Computed values

According to HSE06 hybrid DFT, a complex of a Ga vacancy and added H near the a-HfO2/a-InGaZnO4 heterointerface (1.0 Å from interface 1 on the amorphous InGaZnO4 side) (remark: one site in one model; includes a wider rearrangement of the stack; an unsure charge correction; a broken-symmetry spin state; not checked against measurements) has a reaction energy for defect passivation using H2 molecules as source or sink of atoms, Fermi level at the middle of the amorphous InGaZnO4 band gap (exothermic negative) of -2.51 eV.
At the r2SCAN meta-GGA level, an interfacial N dangling bond backed by three Ga, with H added, in Si3N4/GaN(1-100) (z = 0.8 Å into GaN, with z = 0 at interface 1) (remark: one site in one model; the carrier is trapped on other atoms nearby; a lower structure may be missing; not checked against measurements) shows an energy change upon passivation, with atoms supplied by or released as H2 molecules and the Fermi energy at the center of the GaN bandgap (negative when exothermic) of -2.23 eV.
According to HISS, a V_O–H complex near the Al2SiO5/GaN(0001) interface (0.8 Å deep in a-Al2SiO5 on Ga-face GaN (0001), interface 1) (remark: one site in one model; a lower structure may be missing; the passivant doesn't stay bonded at the defect; not checked against measurements) has an energy change upon passivation, with atoms supplied by or released as H2 molecules and the Fermi energy at the center of the GaN bandgap (negative when exothermic) of -0.93 eV.
According to HSE06 hybrid DFT, a Si dangling bond (backed by two C and one O) with added H near the interface of SiO2 on 3C-SiC(001) (0.8 Å into the 3C-SiC from interface 2) (remark: one site in one model; a lower structure may be missing; this method missed its lab check) has a passivation reaction energy (negative if exothermic) exchanging atoms with H2 molecules (Fermi level at mid-gap of 3C-SiC) of -0.38 eV.
According to HISS, N-for-O substitution with extra H near the interface of a-SiO2 capping a-InGaZnO4 (model 2) (6.4 Å from interface 1 on the amorphous InGaZnO4 side) (remark: one site in one model; includes a wider rearrangement of the stack; an unsure charge correction; its depth differs with its charge; not checked against measurements) has a reaction energy for defect passivation using H2 molecules as source or sink of atoms, Fermi level at the middle of the amorphous InGaZnO4 band gap (exothermic negative) of -1.69 eV.
At the r2SCAN meta-GGA level, an O vacancy with added H near the interface of amorphous Al2O3 on β-Ga2O3(-201) (1.4 Å from interface 1 on the amorphous Al2O3 side) (remark: one site in one model; a lower structure may be missing; the passivant doesn't stay bonded at the defect; its depth differs with its charge; not checked against measurements) shows a passivation reaction energy (negative if exothermic) exchanging atoms with H2 molecules (Fermi level at mid-gap of β-Ga2O3) of -1.39 eV.
According to r2SCAN meta-GGA, an O vacancy with added 2 H near the interface of Al2O3 on Ga-terminated GaAs(001) (0.1 Å into the amorphous Al2O3 from interface 1, the upper cation-terminated (001) face of GaAs against Al2O3) (remark: one site in one model; includes a wider rearrangement of the stack; a lower structure may be missing; not checked against measurements) has an energy change upon passivation, with atoms supplied by or released as H2 molecules and the Fermi energy at the center of the GaAs bandgap (negative when exothermic) of 0.82 eV.
According to r2SCAN meta-GGA, a V_O–H complex near the Si(001)/HfO2 interface (in amorphous HfO2, 1.1 Å from interface 1, where the upper (001) face of Si meets HfO2) (remark: one site in one model; not checked against measurements) has a ΔE_rxn for passivation (ref. molecular H2, EF at Si midgap, neg. = exothermic) of -0.20 eV.